Simulation summary

| Formula | Symmetry | Case | Theory | Result |
|---|---|---|---|---|
| AlHCl | I4/mmm | on the lattice of InHCl | HSE06+BSE | binding energy of the lowest zero-momentum exciton 0.748 eV; E_opt (first bright exciton) 2.634 eV |
| Rb2PN5 | Fmmm | - | HSE06+BSE | binding energy of the lowest zero-momentum exciton 2.498 eV |